Task: estimate the RPBE ΔSCF on r2SCAN+rVV10 geometries result for a surface Ni atom (bonded to 6 Al and 4 Ni, and to Ga of the adsorbate; 0.2 Å below the adsorbate-free surface's top heavy atom) beside reacted GaCl3 (split into Cl2Ga (on Al and Ni) and Cl (on Al and Ni)) on clean (110)-oriented NiAl surface (surface coverage 1.08 nm⁻²) (remark: its lab check passed, but had no case like this; other products may be lower).
Answer: Ni 2p3/2 XPS peak position on a Fermi-referenced binding-energy scale calibrated with one measured line 853.10 eV and Ni 2p3/2 BE shift from the substrate signal 0.23 eV